When Mg3 S1 Se2 [Cmc21] is calculated with HSE06 hybrid DFT (remark: without LO-TO splitting), the top zone-centre optical mode is 333 cm-1. We ran HSE06 hybrid DFT on ordered Ba0.25Sr0.75TiO3 [P4/mmm] (remark: without LO-TO splitting) and found that its top zone-centre optical mode is 786 cm-1. We ran r2SCANh on ordered In0.5Ga1.5O3 [Cm] (remark: without LO-TO splitting) and found that its top zone-centre optical mode is 757 cm-1. We ran HSE06 hybrid DFT on Ce1 O8 Sr6 [Fm-3m] (remark: without LO-TO splitting) and found that its top zone-centre optical mode is 560 cm-1. We ran HSE06 hybrid DFT on Ge7 O16 Zr1 [Immm] (remark: without LO-TO splitting) and found that its top zone-centre optical mode is 912 cm-1. We ran r2SCAN meta-GGA on Ag4 Ge2 Hg1 S7 [Cc] (remark: without LO-TO splitting) and found that its top zone-centre optical mode is 413 cm-1. When Ba1 Bi2 O6 [P-31m] is calculated with r2SCAN meta-GGA (remark: without LO-TO splitting), the top zone-centre optical mode is 574 cm-1. We ran r2SCAN+rVV10 on Pb3 Se24 Tb14 [C2] (remark: without LO-TO splitting) and found that its top zone-centre optical mode is 204 cm-1. We ran r2SCAN+rVV10 on potassium thioantimonite (K3SbS3) [P213] (remark: without LO-TO splitting) and found that its top zone-centre optical mode is 344 cm-1. When Ca1 Fe1 O6 Si2 [C2/c] is calculated with r2SCAN+U (remark: without LO-TO splitting), the top zone-centre optical mode is 1055 cm-1. We ran r2SCANh on Dy2Mo3O12 [P-421m] (remark: without LO-TO splitting) and found that its top zone-centre optical mode is 1018 cm-1. When Ba2 N2 O11 Ti6 [Cm] is calculated with r2SCANh (remark: without LO-TO splitting), the top zone-centre optical mode is 880 cm-1.